Ir2NiMn (P-6m2) by r2SCAN meta-GGA → maximum magnetic moment on an individual atom 3.50 Bohr magnetons, μ_0M 0.00 T, absolute spin polarisation at the Fermi level 0.0 %, energy of the lowest non-ferromagnetic order relative to the ferromagnetic state -138 meV per magnetic atom
TiRh5As (P4/mmm) by r2SCAN meta-GGA → calculated density 10.33 g/cc, E_coh per atom 5.53 eV/atom, total density of states (TDOS) at E_F 0.58 per eV per atom
As2Cl4F6 (P4/n) by r2SCAN+D4 → net spin moment 0.0 μ_B/atom
AlGa4As5 (I-4m2) by r2SCAN meta-GGA → volume per atom 23 Å³/atom
NiCaAsH (P4/nmm) by PBEsol+DMFT at 600 K with a fixed double counting → relative DMFT spectral weight of the magnetic ions at the poorer gap edge (taken as 0 for no gap or a gap set by a wide band) 0.0 %
CaCoGe (Pnma) by r2SCAN meta-GGA → volume per atom 18 Å³/atom
RbBF4 (R3m) by HSE06 hybrid DFT → calculated band gap 10.2 eV
YPt2 (Cmcm), no spin by r2SCAN meta-GGA → shear modulus 50 GPa, modulus of elasticity in tension 135 GPa
P2-CoNaO2 (P63/mmc) by r2SCAN meta-GGA → volume per atom 9 Å³/atom
VBr3 (P-31m) by r2SCAN+rVV10 → ΔE_f -1.2 eV/atom [expt.: VBr3 (R-3): formation enthalpy = -433.5 kJ/mol, or -1.123 eV/atom (298 K)]
La2Pt3Al (R-3m) by DFT (PBE) → volume per atom 20 Å³/atom
AuPbI3 (R-3) by r2SCAN+rVV10 → ΔE_f -0.4 eV/atom